Within r²SCAN, the (10-10) surface of nickeline (NiAs) (P63/mmc) (no spin) is found to have a surface energy of 0.90 J m⁻².
Within r²SCAN+U, the Mn3WO6 (12-32) surface (R-3) is found to have a surface energy of 0.94 J m⁻².
Within r²SCAN+U, the (151) surface of LiNi3AlO5 (C2/m) is found to have a surface energy of 1.06 J m⁻².
The (010) surface of Ga15Mo8BO48 (Fmm2) was studied in r²SCAN (remark: perhaps lowered by a distortion), where its surface energy equals 0.68 J m⁻².